At the r²SCAN level, the (010) facet of PtPdTe4 (space group P2_1/c, #14) (6.8 Å film) (remark: doubtful: this method may have relaxed the cell to another structure than the given one) shows an ionization energy of 5.23 eV.
According to LDA, the (001) facet of LaCoAl4 (space group Pmma, #51) (20.8 Å film) has an electronic DOS in a window of about ±0.2 eV centered on the Fermi energy of 0.342 states/eV per atom.